Computed values

| Crystal | Symmetry | System | Functional | Mean atomic volume [Å^3/atom] |
|---|---|---|---|---|
| Cd4PbS4Se | I-4m2, No. 119 | -3% (100) biaxial strain | SevenNet-l3i5+D3(BJ) (machine-learned potential) | 27 |
| Ti7NiSi8 | Pm | +2.4% biaxial strain in the (001) plane | DFT-r2SCAN | 15 |
| MoTiN2 | P-6m2, No. 187 | P-6m2 atomic arrangement with 6% mixed pairs | PET-MAD-S 1.6 (machine-learned potential) | 10 |
| PdCo2 | P-3m1, No. 164 | - | SevenNet-l3i5 (machine-learned potential) | 13 |
| Ba2ZnAsBi | Ima2, No. 46 | +0.8% [100] uniaxial strain | MACE-MPA-0 (machine-learned potential) | 35 |
| Ti2CaSrO6 | I-42m, No. 121 | -3.6% (001) biaxial strain | r2SCAN+D3(BJ)-ATM | 11 |
| Ge2STe | Cm, No. 8 | -1% (100) biaxial strain | MACE-MPA-0 (machine-learned potential) | 25 |
| V4TaN5 | R-3m, No. 166 | P = 8 GPa | DFT-PBEsol | 9 |